DFT results

(101)-oriented SiO₂ in the alpha-cristobalite phase with 4.9 surface F atoms per nm², etch step (*O)SiF3 + CF4(g) → *OCF3 + SiF4(g) (CF4 breaking the last Si-O back bond; once the site has reacted with 2 HF), 1.63 nm² cell by HSE06-D3(BJ)//r2SCAN+rVV10 (remark: not checked against measurements) => adsorption energy before reaction (negative if bound) -0.09 eV, reaction energy (from the separated reactants to the separated products) 0.06 eV, reaction energy (from the separated reactants to the adsorbed products, before desorption) -0.12 eV, desorption energy of the gaseous product 0.18 eV
H-terminated Si(111) (one H per surface Si atom), etch step (*Si)3Si• + FNO(g) → (*Si)3SiF + NO(g) (the dangling bond taking F from FNO), 1.15 nm² cell by HSE06-D3(BJ)//r2SCAN+rVV10 (remark: not checked against measurements) => adsorption energy before reaction (negative if bound) -1.13 eV